DFT results

4H-SiC, missing Si atom complexed with a P dopant on a Si site (VSi–PSi), 4H, charge state 0, S = 3/2, hexagonal and quasi-cubic Si sites, approximately Cs symmetry / r2SCAN on HSE06 geometries / net spin on all the C atoms: 2.88 electrons / net spin on all the P atoms: 0.01 electrons / net spin on all the Si atoms: 0.11 electrons